Within AM05, Mg2CdC3N6 (C2/m) (remark: doubtful: it includes the strain energy of another functional's geometry) is found to have a mixing enthalpy with respect to R$\bar{3}$m MgCN$_2$ and R$\bar{3}$m CdCN$_2$ of 3.897 meV atom⁻¹.